## interstitial H near SiO<sub>2</sub> on Si-strained Si<sub>0.5</sub>Ge<sub>0.5</sub>(001), 0.4 Å from interface 1 in a-SiO<sub>2</sub>, bonded to 1 Si for q = +1 and to 1 Si for q = -1
TASK results
remark: one site in one model; shallow levels aren't counted; includes a wider rearrangement of the stack
stable charge with the Fermi level at the VBM of Si0.5Ge0.5: 1 e
stable charge with the Fermi level at the CBM of Si0.5Ge0.5: -1 e